First-principles data

Ag1 Au5 Mg2 (space group Pbam, no. 55)
functional: r²SCAN
lightness (L*): 86
CIE 1976 a* coordinate: 3
b* value: 9
colour coordinate C* (CIELAB): 10

B1 Ni4 Tm1 (space group P6/mmm, no. 191)
functional: r²SCAN
lightness (L*): 83
CIE 1976 a* coordinate: 0.00
b* value: 2
colour coordinate C* (CIELAB): 2

SrLa4Se5 (space group C2/m)
functional: r²SCAN+rVV10
lightness (L*): 52
CIE 1976 a* coordinate: -8
b* value: 19
colour coordinate C* (CIELAB): 20

Ca1 Ni2 Sn2 (space group I4/mmm, no. 139)
functional: r²SCAN
lightness (L*): 69
CIE 1976 a* coordinate: 0.00
b* value: -2
colour coordinate C* (CIELAB): 2